When the (10-10) facet of CeCuPb (P6₃/mmc, #194) (terminated by a half-occupied layer of Ce over CuPb) is calculated with r²SCAN, the outward relaxation of surface Ce atoms relative to the slab center is -0.30 angstrom.
We ran r²SCAN on Sc₆WO₁₂ (R-3, #148) and found that its dNN(W–O) is 1.92 angstrom and its dNN(Sc–O) is 2.04 angstrom.
When the (100) surface of AuIn5Te8 (C2) (ending in 2 Te (out of InTe2) over In (out of InTe2) and Te, from the bulk band edges) is calculated with r²SCAN+rVV10, the VBM depth below vacuum is 5.1 eV.
We ran DD-RSH-CAM on a native vanadium interstitial in scandium vanadate (Cmcm, #63) and found that its (-1/0) acceptor level above the valence band is 3.77 eV and its (-1/0) acceptor level below the conduction band is 2.49 eV.